Computed values

Q: What does B3LYP-D4/C-PCM with 12 explicit outer waters give for [Sc(C6H4O2)(OH)(H2O)3] in water (octahedral, singlet, ligand bound by 2 phenolic O; ligand, in any protonation state: catecholate)?
A: The average of the Sc–O(Ar) bond lengths is 2.080 Å, the mean Sc–OH bond distance is 2.039 Å, the mean Sc–O(water) bond distance is 2.209 Å, the count of donated hydrogen bonds to outer-sphere water is 6 and the number of hydrogen bonds accepted from outer-sphere water molecules is 7.